Computed values

Formula, Space group, Functional, Remark, Elastic-constant Debye temperature TD [K]
ZrInSn2, P4/mmm, PBEsol, -, 239.0
LiCrCoIO6, R3, MACE-MPA-0 (machine-learned potential), doubtful: it relaxed to a cell whose proportions differ from the given one's by over 8%, 402.2
La3Pt3P2, Cmcm, PBEsol, -, 224.5
Al3BP4, Cm, GFN1-xTB (tight binding), -, 525.3
Ba3SnCl2, Immm, PBEsol, -, 160.5
Ca3STe2, P63/mmc, PBEsol, -, 273.6
Yb2Pd3Ir, R-3m, SevenNet-l3i5 (machine-learned potential), -, 223.9
TaCuZn2, P4/mmm, PBEsol, -, 342.6
Cr4FeIr4, Imm2, r2SCAN, -, 459.2
ZrTi5NbBi, Amm2, r2SCAN, -, 302.0
TiCrMnAl, F-43m, PBEsol, -, 536.0
Al3BAs4, Cm, r2SCAN, -, 443.8
CuInSTe, Cc, PBEsol, -, 233.2
CaPbSn2Te2S2, Imma, MACE-MPA-0 (machine-learned potential), -, 210.9
BeZn2STe2, P63mc, SOGGA, -, 279.6
Ni2Zr2Ge3, Cmcm, PBEsol, -, 415.5
Au3InAl, P21/m, PBEsol, -, 155.5
CuIn2Sb2, P21/c, PBEsol, -, 174.7
HfPd2Cu, Pmmn, PBEsol, -, 308.8
YZrZn2, P4/mmm, PBEsol, -, 294.1
YIr3AlB, P63/mmc, r2SCAN, -, 377.1
ordered MgGeP1.5Sb0.5, C2, r2SCAN, -, 339.0
SrCa2Zn2, Cmmm, PBEsol, -, 221.4
Cs2SCl4Br2, I4/mmm, PBEsol, -, 144.0